* ordered Ge0.75Si0.25C (P-6m2, no. 187): mBEEF (remark: doubtful: it includes the strain energy of another functional's geometry) ΔE_f 0.64 eV atom⁻¹
* CsBi2 (Fd-3m): LDA (remark: doubtful: it includes the strain energy of another functional's geometry) ΔE_f -0.42 eV atom⁻¹
* FePtF6 (R-3, no. 148): SCAN (remark: doubtful: it includes the strain energy of another functional's geometry) ΔE_f -1.95 eV atom⁻¹
* CaPbTeO6 (P312, no. 149): r2SCAN+D3(BJ) (remark: doubtful: it includes the strain energy of another functional's geometry) ΔE_f -1.73 eV atom⁻¹
* RuNi3Ag3Al (R3m, no. 160): PBEsol ΔE_f 0.19 eV atom⁻¹
* Ba2BiCl (R-3m): PET-OMAD-S (machine-learned potential) ΔE_f -1.54 eV atom⁻¹
* Fe3N (P-6m2, no. 187): LDA (remark: doubtful: it includes the strain energy of another functional's geometry) ΔE_f -0.25 eV atom⁻¹
* ordered Sr2InHg3Sn1.5Ge2.5 (Fmm2, no. 42): MS1 (remark: doubtful: it includes the strain energy of another functional's geometry) ΔE_f -0.36 eV atom⁻¹
* Ag12Bi3Sn (P4/mmm, no. 123): PBEsol ΔE_f 0.05 eV atom⁻¹
* Nb4Al2BC (P312, no. 149): MACE-MPA-0 (machine-learned potential) ΔE_f -0.52 eV atom⁻¹
* VRu7 (P-6m2, no. 187): optB86b-vdW (remark: doubtful: it includes the strain energy of another functional's geometry) ΔE_f -0.07 eV atom⁻¹
* Zn4SnS5 (R-3m, no. 166): MACE-MPA-0 (machine-learned potential) ΔE_f -0.46 eV atom⁻¹
* CuAlSSe (P1), P1 order with 58% unlike pairs: SevenNet-l3i5+D3(BJ) (machine-learned potential) ΔE_f -0.73 eV atom⁻¹
* Fe2Co5Ni5 (C2/m, no. 12): PET-OMat-S (machine-learned potential) ΔE_f -0.02 eV atom⁻¹
* Ag2TiF6 (P-31m, no. 162): LDA ΔE_f -2.59 eV atom⁻¹
* Zr2NbWS8 (Imm2, no. 44): rVV10 ΔE_f -1.22 eV atom⁻¹
* YF3 (P6_3/mmc, no. 194): r2SCAN ΔE_f -4.45 eV atom⁻¹ [measured: YF3 (Pnma): formation enthalpy = -1718.8 kJ/mol (298 K)]
* CaFeNiSi2 (C2, no. 5): OFR2 (remark: doubtful: it includes the strain energy of another functional's geometry) ΔE_f -0.55 eV atom⁻¹
* K2Fe2Si2O7 (P-31m, no. 162): PBE+U ΔE_f -2.32 eV atom⁻¹
* C2Cl6Br5SeTa (Cmc2_1, no. 36): r2SCAN+rVV10 (remark: doubtful: it includes the strain energy of another functional's geometry) ΔE_f -0.59 eV atom⁻¹
* A15 V3Au (Pm-3n): PBEsol ΔE_f -0.08 eV atom⁻¹
* Li4WO5 (I4, no. 79): HSE06 ΔE_f -2.21 eV atom⁻¹
* La4ZrN5 (I4/m): r2SCAN ΔE_f -1.58 eV atom⁻¹
* C14H14NiO16 (P-1): r2SCAN (remark: doubtful: it includes the strain energy of another functional's geometry) ΔE_f -0.79 eV atom⁻¹